| Crystal | Symmetry | System | Method | Remark | Result |
|---|---|---|---|---|---|
| α-cristobalite SiO2(101) with 4.9 single silanols per nm² | - | band of the bend of OH bonded to Si (mixed with the motion of the slab's own bonds; Si-O stretch of OH bonded to Si; the 3rd highest in wavenumber of 3 such; one mode per cell) at the reacting site after the step Mo(CO)6 → Mo(CO)5* + CO, 1.6 nm² cell | rev-vdW-DF2 | not checked against measurements; the product may have lower forms; less sure, as it couples to atoms that were held | infrared intensity (per cell, field normal to the surface) 35 km/mol |
| Ru(0001) with 4.0 F/nm² on the terrace | - | etch step *RuF3 + *F → RuF4(g) (the Ru is an adatom, and takes F from the terrace), lateral cell area of 1.01 nm² | rev-vdW-DF2//r²SCAN+rVV10 | not checked against measurements; a higher saddle may lie on the way; the open-shell product is less sure | overall barrier (largest rise from any state to a later one, desorption included) 4.40 eV |
| gaseous SiH(OEt)3⁺ | - | doublet, cation of: triethoxysilane | ωB97X-D3(BJ) | - | zero-point energy 6.042 eV |
| TaF5/fluorinated m-HfO2(-111) (18.3 F nm⁻²) | - | molecularly adsorbed at 0.76 per nm² | rev-vdW-DF2//r²SCAN+rVV10 | not checked against measurements; counts from the monomer, though the vapour can be largely dimers; the surface is metastable, as it has a lower form; a bond of the surface opens | adsorption energy (negative if bound) -0.99 eV |
| low-density amorphous structure of InGaZnO4 at 5.24 grams per cubic centimetre | - | Zn atom (bonded to 4 O; 3.32 Å from the defect) at an O vacancy holding one H (charge +1; as H on metal; the missing O was bonded to 2 Ga and 2 Zn; nearest metals Ga at 1.8 Å, Ga at 1.9 Å, Zn at 2.6 Å, Zn at 3.3 Å and Zn at 3.6 Å) | HSE06 on r²SCAN geometries | such values missed their lab check; a learned potential made the glass; the sign means little, as η is near 1 | quadrupole coupling C_Q of ⁶⁷Zn 39.4 MHz |
| an isolated pair of neutral Br and Tl atoms | - | lowest electronic state found | scalar-relativistic r²SCAN | - | energy of the next electron configuration found above the lowest (0.35 Å apart) 0.59 eV; energy of the next electron configuration found above the lowest (0.4 Å apart) 0.94 eV; energy of the next electron configuration found above the lowest (0.45 Å apart) 0.04 eV; energy of the next electron configuration found above the lowest (0.5 Å apart) 0.12 eV; energy of the next electron configuration found above the lowest (0.6 Å apart) 0.18 eV; energy of the next electron configuration found above the lowest (0.7 Å apart) 0.01 eV |
| MoO2Cl_ads on molybdenum (110) | - | - | detailed balance with unit sticking on rev-vdW-DF2 | this method missed its lab check on binding energies; some starts fell apart, so it may be short-lived | log10 of the desorption rate constant in s⁻¹ (200 °C) -39.2; log10 of the desorption rate constant in s⁻¹ (300 °C) -29.1; log10 of the desorption rate constant in s⁻¹ (400 °C) -22.0 |
| gas-phase abstraction Ru(CH2CHCHCH2)(PhEt) + OH → Ru(cyclo[C(CH2CH2)CHCHCHCHCH])(CH2CHCHCH2) + H2O | - | PhEt: ethylbenzene | transition-state theory with Eckart tunneling on PW6B95-D3(BJ)//ωB97X-D3(BJ) | not checked against measurements; overstated, as the saddle lies below the reactants | log10 of the rate constant in cm³ molecule⁻¹ s⁻¹ (100 °C, high-pressure limit) -11.0; log10 of the rate constant in cm³ molecule⁻¹ s⁻¹ (200 °C, high-pressure limit) -11.5; log10 of the rate constant in cm³ molecule⁻¹ s⁻¹ (300 °C, high-pressure limit) -11.8; log10 of the rate constant in cm³ molecule⁻¹ s⁻¹ (400 °C, high-pressure limit) -12.0 |
| alpha-germanium telluride | - | Cl_{Te}, at the chemical-potential limit giving the lowest formation energy, Δμ(Cl) = -1.44 eV, Δμ(Te) = -0.08 eV (elemental references) | r²SCAN+rVV10 with HSE06 band edges | not checked against measurements | formation energy with Fermi level at valence band top (charge +1) 0.76 eV; formation energy with Fermi level at valence band top (charge -1) 2.38 eV; formation energy with Fermi level in mid gap 1.12 eV |
| bare W(110) surface | - | ordered monolayer of the sulfonic acid C6H6O3S (R-SO3H → RSO3* + ½ H2, R = phenyl), 1-molecule cell, 3.54 molecules/nm² | BEEF-vdW on rev-vdW-DF2 geometries | not checked against measurements | reaction energy per molecule (from the uncoated surface and the gas, negative if favourable) -2.26 eV; work function of the uncoated surface 5.06 eV |
| GeSi3 | P-4m2 | Zr on Ge's site, an ordered alloy | DFT (r2SCAN) | may be far off, from a poor partition | Bader charge of the Zr atom (defect charge 0) 1.39 e |
| AlMe3 adsorbed on Si(111), with one OH on each top Si atom | - | molecularly adsorbed at 0.87 per nm² | RPBE-D3//r²SCAN+rVV10 | not checked against measurements; an idealized termination; counts from the monomer, though the vapour can be largely dimers | adsorption energy (negative if bound) -0.89 eV |
| amorphous phase of In-Ga-Zn-O with 3:2:1 cation stoichiometry | - | O atom (bonded to 2 In and 1 Ga; 3.56 Å from the defect) at interstitial H (charge -1; as H on metal; nearest metals In at 1.7 Å, In at 2.0 Å, Ga at 2.6 Å, Ga at 2.7 Å and Ga at 3.5 Å) | LAK on r²SCAN geometries | such values missed their lab check; a learned potential made the glass; usually not the lowest form at this charge | quadrupole coupling C_Q of ¹⁷O 5.15 MHz |
| PZT 50/50 | R3m, No. 160 | Cu_{i} | r²SCAN with HSE06 band edges | a lower state may be missing; a charge may not be stable; less sure for a partly filled d or f shell; the host's gap is unsure | transition level above valence band (+1/-1) 3.58 eV; transition level below conduction band (+1/-1) 0.30 eV |
| amorphous phase of In-Ga-Zn-O with 1:3:6 cation stoichiometry | - | Ga atom (bonded to 4 O; 2.42 Å from the defect) at interstitial H (charge -1; as a hydroxyl; nearest metals Ga at 2.4 Å, Zn at 2.6 Å, In at 2.7 Å, In at 2.7 Å and Zn at 3.0 Å) | LAK on r²SCAN geometries | such values missed their lab check; a learned potential made the glass; metals trap two of the electrons, and in HSE06 such forms are almost never as stable as charge +1 | quadrupole coupling C_Q of ⁷¹Ga 19.9 MHz |
| nitrided SiO2 on Si(110) | - | O atom (bonded to 2 Si at 1.59 to 1.60 Å with an angle of 147°; 5.8 Å into the amorphous SiO2 from the interface) in a stack | hybrid DFT (HSE06) | one small model of the interface | intrinsic-atomic-orbital (IAO) charge of O (ground state) -0.93 e |
| insertion SiCl(CH3)3(g) + SiCl2(g) → CH3SiCl(CH3)SiCl2CH3(g) | - | - | transition-state theory with Eckart tunneling on ωB97M-V//ωB97X-D3(BJ) | this method missed its lab check on rates; may be far slower at low pressure | log10 of the rate constant in cm³ molecule⁻¹ s⁻¹ (100 °C, high-pressure limit) -31.8; log10 of the rate constant in cm³ molecule⁻¹ s⁻¹ (200 °C, high-pressure limit) -28.4; log10 of the rate constant in cm³ molecule⁻¹ s⁻¹ (300 °C, high-pressure limit) -26.1; log10 of the rate constant in cm³ molecule⁻¹ s⁻¹ (400 °C, high-pressure limit) -24.5 |
| amorphous Si3N4 surface with 4.3 NH2 nm⁻² and 4.3 NH nm⁻² | - | (cyclopentadienyl)tris(dimethylamido)hafnium adsorbed on a full inhibitor layer of butyltrihydroxysilane (bound by Si(nBu)(OH)3 + NH2* → SiC4H11O3* + NH3; 3.4 per nm²), less one molecule per cell,, lateral cell area: 1.16 nm² | r²SCAN+rVV10 | one patch of a glass that a learned potential made; the reference layer relaxed to a lower form; the slab has a lower form | shortest distance from the molecule's H to an inhibitor's O 2.27 Å; height of the precursor's Hf above the undisturbed layer's top heavy atom -0.1 Å; net Bader charge of the adsorbed molecule 0.02 e |
| gaseous SiCl3(NH3) | - | name: amminetrichlorosilicon | binary-encounter-Bethe (BEB) theory on Hartree-Fock orbitals with an ωB97M-V threshold | not checked against measurements | total electron-impact ionization cross section at 50 eV 14.7 Å²; total electron-impact ionization cross section at 70 eV 15.4 Å²; total electron-impact ionization cross section at 100 eV 14.7 Å²; total electron-impact ionization cross section at 200 eV 11.4 Å²; total electron-impact ionization cross section at 500 eV 6.53 Å²; total electron-impact ionization cross section at 1000 eV 3.92 Å² |
| Pca2₁ HfO2 with 9.38% Mg on cation sites, compensated by vacancies on 4.69% of O sites | - | 0 GPa, Hf29Mg3O61 quasirandom supercell, single configuration | hybrid DFT (HSE06) | not checked against measurements | mean optical permittivity 4.24 |
| the gas-phase protolysis SnCl4 + HI → SnCl3I + HCl | - | - | PBE0-D3(BJ)//ωB97X-D3(BJ) | the same calculation in ωB97M-V missed its lab check on activation energies | activation enthalpy at 298 K (from separated reactants, singlet path) 53.8 kJ/mol |
| polar orthorhombic ZrO2 with both Si substitution (6.25% of cation sites) and uncompensated O-site vacancies (1.56% of O sites) | - | 0 GPa, Zr30Si2O63 quasirandom supercell, single configuration | DFT (PBEsol) | not checked against measurements | Hill bulk modulus 188 GPa; Hill shear modulus 83 GPa |
| layered hexagonal AlN alloyed with Sc (41.7% of the cation sublattice), flat layers imposed | - | -3% biaxial strain relative to the wurtzite phase's (0001) plane, one Al28Sc20N48 SQS cell | DFT (PBEsol) | not checked against measurements | lattice constant a 3.219 Å; lattice constant c 4.569 Å |
| electron-attachment-induced cleavage of vapor-phase SeO2F2 into neutral SeOF2 and the atomic oxygen anion | - | - | PBE0-D3(BJ)//ωB97X-D3(BJ) | not checked against measurements | thermochemical threshold energy at 0 K 0.73 eV |